Calculated properties

When SrBi2Nb2O9 in Cmc21 is calculated with PBE0 (remark: the highest of several in any direction), the ω_LO(Γ) is 906 cm⁻¹. When ilmenite NiTiO3 in R-3 is calculated with PBE0 (remark: the highest of several in any direction), the ω_LO(Γ) is 796 cm⁻¹. We ran HSE on brucite Mg(OH)2 (remark: the highest of several in any direction) and found that its ω_LO(Γ) is 3922 cm⁻¹. When sulvanite Cu3VS4 in P-43m is calculated with PBE+D3 (remark: the highest of several), the ω_LO(Γ) is 447 cm⁻¹.